{"formula": "SrCaInN", "sg": "No. 63", "case": "Pb_Ca, 1 of 8 replaced", "xc": "HSE06", "ΔE_sub [eV]": 1.8}
{"formula": "A15 Ta3Sn", "case": "Cu_Sn, 1 of 8 replaced", "xc": "r²SCAN", "ΔE_sub [eV]": 1.5}
{"formula": "MgLaPdSi2", "sg": "No. 119", "case": "As_Si, 1 of 10 replaced", "xc": "r²SCAN", "ΔE_sub [eV]": -0.7}
{"formula": "Zr3Zn4Se", "sg": "No. 140", "case": "S_Se, 1 of 4 replaced", "xc": "r2SCAN-L", "remark": "doubtful: it includes the strain energy of another functional's geometry", "ΔE_sub [eV]": -0.8}
{"formula": "RbIn5S8", "sg": "No. 12", "case": "Se_S (site 4 of 4), 1 of 16 replaced", "xc": "LDA", "remark": "doubtful: it includes the strain energy of another functional's geometry", "ΔE_sub [eV]": 0.4}
{"formula": "Hf2Ge", "sg": "I4/mcm", "case": "Cr substituting for Hf, 1 in 16", "xc": "r2SCAN+rVV10", "ΔE_sub [eV]": 2.0}
{"formula": "Y2Cu2Te", "sg": "P-6m2", "case": "Ni substituting for Cu (site 2 of 2), 1 in 12", "xc": "HSE06", "ΔE_sub [eV]": -0.4}
{"formula": "MnFe8Pt3", "sg": "No. 10", "case": "Ag_Pt (next to 11 Fe and 1 Mn), 1 of 6 replaced", "xc": "GGA-PBEsol", "remark": "not the ground state", "ΔE_sub [eV]": 1.6}
{"formula": "ordered Ge0.8125Si0.1875", "sg": "No. 160", "case": "Bi_Ge (site 9 of 13), 1 of 39 replaced", "xc": "BEEF-vdW", "remark": "doubtful: it includes the strain energy of another functional's geometry", "ΔE_sub [eV]": 1.3}
{"formula": "Nb3Mo3CoAl", "sg": "R3", "case": "Pd substituting for Co, 1 in 4", "xc": "SOGGA", "remark": "doubtful: it includes the strain energy of another functional's geometry", "ΔE_sub [eV]": -0.4}
{"formula": "Hf3S4Te2", "sg": "C2/m", "case": "Bi substituting for Hf (5-fold site), 1 in 9", "xc": "PET-OMAD-S (machine-learned potential)", "remark": "doubtful: it includes the strain energy of another functional's geometry", "ΔE_sub [eV]": 3.7}
{"formula": "BaAg2Bi2", "sg": "No. 2", "case": "Zn_Ag (6-fold site), 1 of 12 replaced", "xc": "HSE06", "ΔE_sub [eV]": -0.2}
{"formula": "Fe2Pd3Ni3", "sg": "No. 47", "case": "Pt_Ni (site 2 of 3), 1 of 12 replaced", "xc": "MACE-MPA-0 (machine-learned potential)", "ΔE_sub [eV]": -0.3}
{"formula": "Cu3NbSe3Te", "sg": "No. 160", "case": "Sb_Te, 1 of 4 replaced", "xc": "vdW-DF-C09", "ΔE_sub [eV]": 1.4}
{"formula": "PbRu2TiO6", "sg": "No. 146", "case": "Sn_Pb, 1 of 4 replaced", "xc": "r2SCAN+rVV10", "remark": "doubtful: it includes the strain energy of another functional's geometry", "ΔE_sub [eV]": -0.4}
{"formula": "In4Ga3Sb7", "sg": "R3", "case": "S substituting for Sb (site 2 of 3), 1 in 14", "xc": "r2SCAN+rVV10+SOC", "remark": "doubtful: it includes the strain energy of another functional's geometry", "ΔE_sub [eV]": -0.3}